monoclinic HfO2(001) after amination to coverages of 3.8 nm⁻² bridging NH2 and 3.8 nm⁻² bridging OH, reaction [C4H9S]* + HfCl4 → Cl* + [C4H9S]HfCl3 at a full inhibitor layer of butanethiol (bound by BuSH + NH2* → C4H9S* + NH3; 3.8 per nm²), less one molecule per cell,, 1.06 nm² supercell by HSE06-D3(BJ)//r2SCAN+rVV10 (remark: not checked against measurements; the slab has a lower form) → reaction energy (from the separated reactants to the separated products) 0.69 eV